formula; space group; system; theory; result
MnFeNi6; P4/mmm; +1.5% biaxial strain in the (100) plane; MEAM (force field); "energy relative to the unstrained structure 3.669 meV atom⁻¹; direction-averaged in-plane stress σip (positive for tension) 3.413 GPa"
Na2HCl; R-3m; -0.8% biaxial strain in the (0001) plane; r2SCAN meta-GGA; "energy relative to the unstrained structure 0.805 meV atom⁻¹; direction-averaged in-plane stress σip (positive for tension) -0.446 GPa"
B20 CoSi; -; (111)-plane biaxial strain: +2.4%; PET-OMat-S+D3(BJ) (machine-learned potential); "energy relative to the unstrained structure 16.44 meV atom⁻¹; direction-averaged in-plane stress σip (positive for tension) 10.04 GPa"
rock salt ErSb; -; (111)-plane biaxial strain: +1%; SevenNet-l3i5 (machine-learned potential); "energy relative to the unstrained structure 1.299 meV atom⁻¹; direction-averaged in-plane stress σip (positive for tension) 0.717 GPa"
cubic Cl6 Cu1 In1 Rb2; Fm-3m, No. 225; (001)-plane biaxial strain: +2.4%, cell clamped out of plane; DFT (PBEsol); "energy relative to the unstrained structure 3.992 meV atom⁻¹; direction-averaged in-plane stress σip (positive for tension) 1.019 GPa"
hexagonal GaP; -; (0001)-plane biaxial strain: +3%; DFT (PBEsol); "energy relative to the unstrained structure 21.30 meV atom⁻¹; direction-averaged in-plane stress σip (positive for tension) 5.191 GPa"
orthorhombic Ge1 O6 Si2; C222, No. 21; (001)-plane biaxial strain: +2.25%; DFT (PBE); "energy relative to the unstrained structure 5.331 meV atom⁻¹; direction-averaged in-plane stress σip (positive for tension) 2.638 GPa"
trigonal F3 Lu1; P-3m1, No. 164; under uniaxial strain of -2.4% in the [0001] direction; DFT (PBE); "energy relative to the unstrained structure 8.712 meV atom⁻¹; stress along the uniaxial loading direction (positive for tension) -8.155 GPa"